r2SCAN+rVV10 predicts that SrEuAuBi (space group F-43m) has a Eu–Bi nearest-neighbor distance of 3.39 Å and a Sr–Au nearest-neighbor distance of 3.39 Å.

r2SCAN+U+rVV10 gives Mn$_{2}$Sb$_{3}$O$_{6}$Cl (space group P2/c) a Sb–O nearest-neighbor distance of 1.92 Å, a Mn–O nearest-neighbor distance of 2.04 Å and a Mn–Cl nearest-neighbor distance of 2.69 Å.

r2SCAN+rVV10 gives C12H12CdCl2N2O2 (space group P-1) a H–C nearest-neighbor distance of 1.08 Å, a N–C nearest-neighbor distance of 1.29 Å, a C–O nearest-neighbor distance of 1.35 Å, a closest C–C contact distance of 1.38 Å, a N–Cd nearest-neighbor distance of 2.45 Å and a Cd–Cl nearest-neighbor distance of 2.60 Å.

r²SCAN predicts that VRhIr$_{2}$ (space group Cmcm) has a V–Ir nearest-neighbor distance of 2.66 Å and a V–Rh nearest-neighbor distance of 2.66 Å.